Q: What does HSE06 give for trigonal RbP3O8 (P-3, trigonal)?
A: The computed smallest valence-to-conduction band separation at the same k-point is 7.35 eV and the computed E_g (with SOC) is 7.21 eV.

Task: estimate the HSE06 result for orthorhombic Cs2Ag2SnTe4 (Fmm2, orthorhombic).
Answer: computed smallest valence-to-conduction band separation at the same k-point 1.25 eV, computed E_g (with SOC) 1.12 eV and computed smallest same-k valence-to-conduction gap with SOC 1.26 eV

Task: estimate the HSE06 result for monoclinic C6H12O4 (P2/c, monoclinic).
Answer: computed smallest valence-to-conduction band separation at the same k-point 6.80 eV and computed E_g (with SOC) 6.78 eV

Q: What does HSE06 give for triclinic C26H24N6O8 (P-1, triclinic)?
A: The computed smallest valence-to-conduction band separation at the same k-point is 3.31 eV and the computed E_g (with SOC) is 3.31 eV.

Task: estimate the HSE06 result for monoclinic potassium disulfate (K2S2O7) (C2/c, monoclinic).
Answer: computed smallest valence-to-conduction band separation at the same k-point 7.54 eV and computed E_g (with SOC) 7.50 eV

Q: What does HSE06 give for K2AcNpO6 (P21/c)?
A: The computed smallest valence-to-conduction band separation at the same k-point is 3.04 eV, the computed E_g (with SOC) is 2.47 eV and the computed smallest same-k valence-to-conduction gap with SOC is 2.52 eV.

Q: What does r2SCAN+U give for monoclinic BaYbFe4O7 (P21, monoclinic)?
A: The computed smallest valence-to-conduction band separation at the same k-point is 0.18 eV and the computed E_g (with SOC) is 0.16 eV.

Task: estimate the r2SCAN+U result for Sr3LaMn2Ti2O12 (P1).
Answer: computed smallest valence-to-conduction band separation at the same k-point 1.08 eV

Task: estimate the r2SCAN+rVV10 result for triclinic C16H10S2 (P-1, triclinic).
Answer: computed smallest valence-to-conduction band separation at the same k-point 2.98 eV

Q: What does r2SCAN+rVV10 give for CoGeOS (P21/m)?
A: The computed smallest valence-to-conduction band separation at the same k-point is 0.60 eV.

Q: What does HSE06 give for Rb2NaCuCl6 (Fm-3m)?
A: The computed smallest valence-to-conduction band separation at the same k-point is 1.52 eV.

Q: What does HSE06 give for monoclinic CaGe3Cl8 (Cm, monoclinic)?
A: The computed smallest valence-to-conduction band separation at the same k-point is 3.03 eV and the computed E_g (with SOC) is 2.97 eV.